Computed values

Formula & Theory & Remark & Result \\
\hline
tetragonal molybdenum disilicide (001) on a thortveitite-type indium disilicate (110) substrate, lattice match 2 & r2SCAN+rVV10 & this method failed a lab check: work of separation & work of separation 1.69 J/m² \\
chalcopyrite CuBS2(101) on an ε-ZnO2H2(001) substrate & r2SCAN+rVV10 & - & work of separation 1.00 J/m²; shortest distance across 1.46 Å; interface dipole -0.0395 eV \\